crystal	space group	method	remark	formation energy per atom [eV atom⁻¹]
RhRuSr2O6	#148	RPA@r2SCAN	-	-1.88
In3Pt2Gd3	#189	SevenNet-0 (machine-learned potential)	-	-0.92
Pb4SSeTe2	#139	LDA	doubtful: it includes the strain energy of another functional's geometry	-0.46
ZrHfMg2N4	#10	PET-MAD-S 1.6 (machine-learned potential)	-	-1.68